{"compound": "α-Al₂O₃", "space_group": "R3̄c, no. 167", "system": "point defect Ta(Al), charge +1, spin 1/2, about C1 symmetry, nucleus: Al with 6 O at 1.84 to 1.99 Å, 3.54 Å from the atom with the most spin", "method": "r²SCAN on HSE06 geometries", "²⁷Al nuclear quadrupole coupling constant (NQCC) [MHz]": -3.34, "N↑ − N↓ in the atom's Voronoi cell [electrons]": 0.006}